Simulation summary

With DFT-r2SCAN, we obtain for Zr substituting for Al in Ru2Al3 (space group I4/mmm) (most stable of the symmetry-inequivalent sites, chemical-potential limits from the pure elements or the onset of spontaneous vacancies, other compounds neglected) (remark: not checked against measurements) a solution energy (Ru-rich, Zr from bulk Zr) of -1.33 eV and a solution energy (Al-rich, Zr from bulk Zr) of -0.05 eV.
With RPBE on r2SCAN geometries, we obtain for Mn substituting for P in molybdenum monophosphide (space group P-6m2) (remark: not checked against measurements) a solution energy (against bulk Mn and bulk P) of 2.94 eV.
With RPBE on r2SCAN geometries, we obtain for vanadium substituting for Hf in hafnium diboride (space group P6/mmm) (rich limits from the elemental reference phases or the onset of spontaneous vacancy formation, neglecting secondary compound phases) (remark: not checked against measurements; may not be converged with the cell's size) a solution energy (Hf-rich, V from bulk V) of 1.56 eV and a solution energy (B-rich, V from bulk V) of -1.37 eV.
With r2SCAN+rVV10 on rescaled r2SCAN geometries, we obtain for bromine trapped by the silicon vacancy in vanadium disilicide (space group P6_222) (Br neighboring 5 V and 9 Si, vacancy creation included, reference states: Br2(g) for added Br, elemental silicon for removed Si) (remark: not checked against measurements) a solution energy (without zero-point energy) of 3.34 eV and a solution energy (with zero-point energy from r2SCAN) of 3.37 eV.
With DD-PBE0 on r2SCAN geometries, we obtain for an added Mo atom in a-SiCN:H (H content 21 at.%) (charge state q = +4, electron chemical potential at midgap, average over the cells' most stable sites) (remark: not checked against measurements; the glass is a bond-switching model; the guest binds to a flaw of the glass in some cells; the glass settled further in some cells) a solution energy (against a free Mo atom) of 1.37 eV.
Calculations on chlorine trapped by the aluminum vacancy in Ti2AlC (space group P6_3/mmc) (Cl coordination: 6 Ti + 6 Al, vacancy E_f included, Cl ref.: HCl with H2 evolved, Al ref.: pure element) with r2SCAN+rVV10 on rescaled r2SCAN geometries (remark: not checked against measurements) yield a solution energy (without zero-point energy) of 0.95 eV and a solution energy (with zero-point energy from r2SCAN) of 0.93 eV.
With DD-PBE0 on r2SCAN geometries, we obtain for interstitially incorporated Ir in amorphous AlN (charge state q = +3, electron chemical potential at midgap, average over the cells' most stable sites) (remark: not checked against measurements; a learned potential made the glass; charge or spin leaves the guest in some cells) a solution energy (against a free Ir atom) of -1.70 eV.
Calculations on an added Ti atom in a-SiCN:H (H content 21 at.%) (charge state q = +2, electron chemical potential at midgap, average over the cells' most stable sites) with PBEsol on r2SCAN geometries (remark: not checked against measurements; the glass is a bond-switching model; the guest binds to a flaw of the glass in some cells) yield a solution energy (against bulk Ti) of -0.73 eV and a solution energy (against a free Ti atom) of -6.56 eV.